At the r²SCAN level, O interstitial in low-density amorphous InGaZnO$_{4}$ (5.24 g/cm³) (at a site where it rests at charge 0 as a peroxide ion, with O bonded to In at 2.18 Å, In at 2.21 Å, and O bonded to Ga at 1.96 Å, In at 2.22 Å) (remark: a learned potential made the glass; not checked against measurements, and a related check on crystals missed; a single hole may be bound too weakly; one site in one model; a lower form of another sort isn't counted) shows a (0/-) acceptor level below the conduction band of 1.11 eV, a (-/2-) double acceptor level below the conduction band of 1.33 eV, a (0/-) acceptor level above the valence band of 0.29 eV and a (-/2-) double acceptor level above the valence band of 0.08 eV. At the HISS level, N on O's site in amorphous In-Ga-Zn oxide (In:Ga:Zn = 2:1:2) (at an O site originally bonded to Zn at 1.96 Å, In at 2.10 Å, In at 2.18 Å, In at 2.33 Å) (remark: a learned potential made the glass; not checked against measurements, and a related check on crystals missed; one site in one model; may include the glass's own relaxation; includes a lasting rearrangement of the glass) shows a (+/-) transition level below the conduction band of 0.70 eV and a (+/-) transition level above the valence band of 2.59 eV. According to HSE, a single N-for-O substitution in an amorphous oxide with cation composition In:Ga:Zn = 2:3:1 (at an O site originally bonded to Ga at 1.91 Å, Zn at 1.95 Å, Zn at 1.98 Å, In at 2.20 Å) (remark: a learned potential made the glass; not checked against measurements, and a related check on crystals missed; a single hole may be bound too weakly; one site in one model) has a (0/-) acceptor level below the conduction band of 1.47 eV and a (0/-) acceptor level above the valence band of 1.27 eV. According to r²SCAN, an interstitial O$_{2}$ molecule in a-InGaO with In:Ga = 1:1 (at a site beside a void where it rests at charge 0 as a triplet O2 molecule, with O bonded to no metal, and O bonded to no metal) (remark: a learned potential made the glass; not checked against measurements, and a related check on crystals missed; one site in one model; includes a lasting rearrangement of the glass) has a (0/2-) transition level below the conduction band of 0.48 eV and a (-/2-) double acceptor level below the conduction band of 0.85 eV. According to r²SCAN, an interstitial O$_{2}$ molecule in a-InGaO with In:Ga = 1:2 (at a site beside a void where it rests at charge 0 as a triplet O2 molecule, with O bonded to no metal, and O bonded to no metal) (remark: a learned potential made the glass; not checked against measurements, and a related check on crystals missed; one site in one model; includes a lasting rearrangement of the glass) has a (0/2-) transition level below the conduction band of 0.85 eV and a (-/2-) double acceptor level below the conduction band of 0.72 eV. According to r²SCAN, interstitial O in amorphous In-Zn-O with an In/Zn atomic ratio of 1/2 (at a site where it rests at charge 0 as a peroxide ion, with O bonded to Zn at 1.97 Å, In at 2.09 Å, and O bonded to Zn at 2.06 Å, Zn at 2.12 Å, Zn at 2.18 Å) (remark: a learned potential made the glass; not checked against measurements, and a related check on crystals missed; the RPA puts such levels lower in energy; one site in one model) has a (0/2-) transition level below the conduction band of 0.29 eV. According to HISS, N on O's site in amorphous In-Ga-Zn oxide (In:Ga:Zn = 10:1:1) (at an O site originally bonded to Zn at 2.03 Å, In at 2.13 Å, In at 2.16 Å, In at 2.37 Å) (remark: a learned potential made the glass; not checked against measurements, and a related check on crystals missed; a single hole may be bound too weakly; one site in one model) has a (0/-) acceptor level below the conduction band of 0.93 eV and a (0/-) acceptor level above the valence band of 1.98 eV. At the DD-PBE0 level, self-trapped holes (a peroxide at charge +2) in amorphous In-Ga-Zn oxide (In:Ga:Zn = 1:1:2) (on atoms within a few Å of an O site at the top of the valence band, originally bonded to Zn at 1.93 Å, Zn at 1.97 Å, Zn at 1.98 Å, Zn at 2.04 Å) (remark: a learned potential made the glass; not checked against measurements, and a related check on crystals missed; one site in one model) shows a (2+/0) transition level below the conduction band of 2.17 eV and a (2+/0) transition level above the valence band of 1.37 eV.